Simulation summary

When Al-for-Si substitution at the (101) twin boundary of MnP-structure NiSi (0.99 solute atoms/nm²) is calculated with r2SCAN (remark: not checked against measurements; a lower structure may exist), the segregation energy relative to the equivalent site in bulk NiSi (negative if bound), most stable site is -0.14 eV.